Calculated properties

compound & symmetry & system & method & remark & result \\
\hline
rutile (TiO$_2$) & - & Mg-Al pair (Mg$_{Ti}$–Al$_{Ti}$), charge -3, atom: Mg with 6 O at 2.03 to 2.07 Å, part of the defect & PBEsol ΔSCF on r2SCAN geometries & such values missed their lab check, which had only other elements; the frozen core may make Mg's shifts 10 to 20% too large & Mg 2p XPS chemical shift vs. Mg on the Ti site (q = -2) -0.01 eV \\
α-Al$_2$O$_3$ & R-3c, No. 167 & Mg-C pair (Mg$_{Al}$–C$_{O}$), charge +1, atom: Mg with 5 O at 1.88 to 2.16 Å and 1 C at 2.13 Å, part of the defect & HSE06 ΔSCF on r2SCAN geometries & such values missed their lab check, which had only other elements; the frozen core may make Mg's shifts 10 to 20% too large & Mg 2p XPS chemical shift vs. Mg on the Al site (q = -1) 1.04 eV \\